First-principles data

a-SiO$_2$ with 4.1 OH/nm², etch step (*O)3Si(OH) + HF(g) + H2O(g) → (*O)2SiF(OH) + *OH + H2O(g) (HF breaking the Si-O back bond, with H2O as the proton's relay), at a site where one Si atom starts bonded to O at 1.59, O at 1.61, O at 1.64, O at 1.65 Å, 1.45 nm² cell / transition-state theory on rev-vdW-DF2//r²SCAN+rVV10 (remark: r2SCAN+rVV10 missed its lab check on barriers; one patch of a glass that a learned potential made; one site of one small amorphous model; the surface is metastable, as it has a lower form) / log10(k/s⁻¹) from the adsorbed state at 25 °C: -6.2 / log10(k/s⁻¹) from the adsorbed state at 250 °C: 1.2 / log10(k/s⁻¹) from the adsorbed state at 600 °C: 5.1
H-terminated Si(001)-(2×1) except at the reaction site, reaction Si2H6(g) → SiH3* + SiH3* (dissociative adsorption) at neighbouring atoms of two dimers in one row (bare Si and bare Si), 2.36 nm² cell / transition-state theory on HSE06-D3(BJ)//r²SCAN+rVV10 (remark: r2SCAN+rVV10 missed its lab check on barriers) / log10(k/s⁻¹) from the adsorbed state at 800 °C: 10.3 / log10(k/s⁻¹) from the adsorbed state at 1000 °C: 10.5